Calculated properties

near-interface V_Si at SiO2/relaxed Si0.5Ge0.5(001), 0.8 Å into the Si0.5Ge0.5 from interface 2, at a site bonded to 1 Ge + 2 O + 1 Si | r2SCAN (remark: one site in one model; shallow levels aren't counted; the defect moves or rebonds away from this site) | preferred charge state in the p-type limit (Fermi level at the Si0.5Ge0.5 VBM) -1 e | thermodynamically stable charge state at EF = E_CBM in Si0.5Ge0.5 -2 e